Q: What does revPBE give for the (111) face of vacancy-ordered double perovskite cesium hexachlorostannate(IV) (18.6 Å film)?
A: The valence band maximum below the vacuum level is 6.77 eV.

Task: estimate the HSE06 hybrid DFT result for the (001) surface of AgTcO4 (space group I41/a) (11.1 Å film).
Answer: valence band maximum below the vacuum level 7.79 eV

Task: estimate the DFT-LDA result for zinc-blende mercuric selenide(110) (4.3 Å film).
Answer: valence band maximum below the vacuum level 5.58 eV
Experiment gives HgSe (F-43m) an ionisation energy of 5.8 eV (photoelectric threshold).

Task: estimate the DFT (PBEsol) result for tetragonal zirconium oxide(100) (space group #137) (3.6 Å film).
Answer: valence band maximum below the vacuum level 6.16 eV

Q: What does DFT (PBEsol) give for the (100) surface of In2Te5 (space group I4/m) (12.0 Å film)?
A: The valence band maximum below the vacuum level is 5.38 eV.

Task: estimate the DFT-LDA result for an atomically thin sheet of monoclinic Bi2Sb2SeTe5 (space group #8) (2 layers) (remark: doubtful).
Answer: valence band maximum below the vacuum level 5.28 eV

Q: What does PBE+D3(BJ) give for an atomically thin sheet of rhombohedral FePSe3 (space group #148) (1 layer) (remark: doubtful)?
A: The valence band maximum below the vacuum level is 4.74 eV.

Q: What does PBE+D3(BJ) give for tetragonal bismuth oxyselenide(100) (space group #139) (3.9 Å film)?
A: The valence band maximum below the vacuum level is 4.95 eV.
Measurements on Bi2O2Se (I4/mmm) find an ionisation energy of 5.1 eV (n-type, valence band level).

Task: estimate the DFT (PBEsol) result for a film with its surfaces parallel to the (100) planes of Al2As3Ga (about 8 Å thick ({110} on the underlying cubic axes), with P for the outermost As).
Answer: valence band maximum below the vacuum level 5.29 eV

Task: estimate the r2SCAN meta-GGA result for trigonal AlCu2InO4(11-20) (space group #164) (6.2 Å film).
Answer: valence band maximum below the vacuum level 4.65 eV

Q: What does DFT (PBEsol) give for rhombohedral GaInNSb(11-20) (space group #160) (3.9 Å film)?
A: The valence band maximum below the vacuum level is 5.11 eV.

Task: estimate the DFT (PBE) result for tetragonal AsKMg(100) (space group #129) (6.9 Å film).
Answer: valence band maximum below the vacuum level 3.58 eV

Task: estimate the DFT (PBEsol) result for an atomically thin sheet of tungsten disulphide.
Answer: valence band maximum below the vacuum level 5.74 eV

Q: What does HSE06@PBE give for tetragonal AlKTe2(101) (space group #140) (5.3 Å film)?
A: The valence band maximum below the vacuum level is 4.99 eV.

Task: estimate the DFT-LDA result for monoclinic elemental silicon(001) (space group #12) (11.0 Å film, hydrogen-capped).
Answer: valence band maximum below the vacuum level 5.09 eV

Task: estimate the PBE0@PBE result for the (11-20) surface of CdZnTe2 (space group P3m1) (11.0 Å film).
Answer: valence band maximum below the vacuum level 6.12 eV

Q: What does DFT (PBEsol) give for β-AlGaO3(001) (space group #12) (22.4 Å film)?
A: The valence band maximum below the vacuum level is 7.06 eV.

Task: estimate the DFT-LDA result for orthorhombic MgTe3Zn2(100) (space group #44) (4.4 Å film).
Answer: valence band maximum below the vacuum level 5.76 eV

Task: estimate the DFT (PBEsol) result for monoclinic Ba2LaO6Ta(010) (space group #12) (12.3 Å film).
Answer: valence band maximum below the vacuum level 4.62 eV

Task: estimate the DFT-LDA result for 4H-zinc(II) selenide(10-10) (10.3 Å film).
Answer: valence band maximum below the vacuum level 5.85 eV
When ZnSe (phase not stated) is measured, the ionisation energy is 6.82 eV (photothreshold).

Q: What does HSE06@PBE give for an atomically thin sheet of hexagonal ordered InSe0.5S0.5 (space group #186) (2 layers) (remark: doubtful)?
A: The valence band maximum below the vacuum level is 6.10 eV.

Q: What does HSE06 hybrid DFT give for an atomically thin sheet of rhombohedral bismuth(III) telluride (space group #166) (3 layers)?
A: The valence band maximum below the vacuum level is 5.15 eV.
In the lab, Bi2Te3 (R-3m) shows an ionisation energy of 5.3 eV (photoemission threshold).

Q: What does optB88-vdW give for trigonal AsGaInSb(11-20) (space group #156) (10.7 Å film)?
A: The valence band maximum below the vacuum level is 4.99 eV.

Task: estimate the HSE06@PBE result for trigonal BaCa2S3(11-20) (space group #164) (4.1 Å film).
Answer: valence band maximum below the vacuum level 5.33 eV

Task: estimate the PBEsol+D3(BJ) result for an atomically thin sheet of monoclinic ordered Sn0.5Ge0.5Se2 (space group #12) (1 layer).
Answer: valence band maximum below the vacuum level 5.59 eV

Task: estimate the MS2 result for the (010) surface of In2AlAs2Sb (space group Imm2) (8.6 Å film).
Answer: valence band maximum below the vacuum level 4.78 eV

Task: estimate the PBE+D3(BJ) result for an atomically thin sheet of monoclinic germanium monophosphide (space group #12) (1 layer).
Answer: valence band maximum below the vacuum level 5.61 eV

Task: estimate the PBE+D3(BJ) result for an atomically thin sheet of hexagonal bismuth telluride chloride (space group #186) (3 layers) (remark: doubtful).
Answer: valence band maximum below the vacuum level 6.85 eV

Task: estimate the HSE06 hybrid DFT result for an atomically thin sheet of Sc2SeTe2 (remark: doubtful).
Answer: valence band maximum below the vacuum level 5.71 eV

Task: estimate the PBE+D3(BJ) result for CuPt-type In0.5Al0.5P(11-20) (4.0 Å film).
Answer: valence band maximum below the vacuum level 5.62 eV

Q: What does r2SCAN meta-GGA give for wurtzite aluminium phosphide(10-10) (13.5 Å film)?
A: The valence band maximum below the vacuum level is 5.94 eV.

Task: estimate the PBE+D3 result for an atomically thin sheet of orthorhombic ordered Sb2Se1.5S1.5 (space group #31) (2 layers).
Answer: valence band maximum below the vacuum level 5.13 eV